DFT (PBEsol) run on TiS (titanium monosulphide) (P6̄m2), [11̄00]–[0001] shear strain: +2.25% finished: lowest optical phonon at the zone centre (negative if imaginary) = 336.4 cm⁻¹
PET-MAD-S 1.6 (machine-learned potential) run on WRu₅Si₄ (P4/mmm) finished: lowest optical phonon at the zone centre (negative if imaginary) = 60.18 cm⁻¹
DFT (PBEsol) run on Fr2MoAgCl6 (Fm-3m) finished: lowest optical phonon at the zone centre (negative if imaginary) = 40.56 cm⁻¹
MACE-MPA-0 (machine-learned potential) run on ZrWN (P31m) finished: lowest optical phonon at the zone centre (negative if imaginary) = 15.82 cm⁻¹
DFT (PBEsol) run on Ba₂H₃Br (P3̄m1) finished: lowest optical phonon at the zone centre (negative if imaginary) = 70.67 cm⁻¹, mean electronic relative permittivity = 4.566, long-wavelength refractive index (mean over directions) = 2.137
vdW-DF3-opt1 run on Ba₂Al₂Se₅ (P3̄m1) finished: lowest optical phonon at the zone centre (negative if imaginary) = 44.46 cm⁻¹
DFT (PBEsol) run on GaAlS₂Se (Cm), -0.5% (100) biaxial strain finished: lowest optical phonon at the zone centre (negative if imaginary) = 82.88 cm⁻¹, mean electronic relative permittivity = 6.163, long-wavelength refractive index (mean over directions) = 2.483
DFT (r2SCAN) run on Au₂Ge₂BiSb (Pm) finished: lowest optical phonon at the zone centre (negative if imaginary) = 38.03 cm⁻¹
MACE-MPA-0 (machine-learned potential) run on SrNiGe (P4/nmm) finished: lowest optical phonon at the zone centre (negative if imaginary) = 34.33 cm⁻¹
DFT (PBEsol) run on YScIn₂N₄ (C2/m) finished: lowest optical phonon at the zone centre (negative if imaginary) = 118.5 cm⁻¹, mean electronic relative permittivity = 9.064, mean lattice thermal conductivity at 300 K = 7.749 W/(m K), mean lattice thermal conductivity at 300 K with a single isotope of each element = 7.753 W/(m K), long-wavelength refractive index (mean over directions) = 3.011
HSE03 run on NaCuS (P6₃/mmc) finished: lowest optical phonon at the zone centre (negative if imaginary) = 62.50 cm⁻¹
DFT-LDA run on Rh₃P₃I₅Br (P31m) finished: lowest optical phonon at the zone centre (negative if imaginary) = 41.38 cm⁻¹
EAM (force field) run on D022 TaPd₃ (I4/mmm), +3.6% uniaxial deformation along [100], cell otherwise fixed finished: lowest optical phonon at the zone centre (negative if imaginary) = 87.52 cm⁻¹
SevenNet-l3i5 (machine-learned potential) run on Hg₅Se₂Te₃ (R3m), uniaxial strain ∥ [11̄00]: +1.5% finished: lowest optical phonon at the zone centre (negative if imaginary) = 15.82 cm⁻¹
PET-OMat-S (machine-learned potential) run on RuNi2Cu (P-6m2), +0.5% biaxial strain in the (11-20) plane finished: lowest optical phonon at the zone centre (negative if imaginary) = 89.50 cm⁻¹
SevenNet-l3i5 (machine-learned potential) run on LuHfN (P6̄m2), constrained to the ScHfN lattice finished: lowest optical phonon at the zone centre (negative if imaginary) = 38.76 cm⁻¹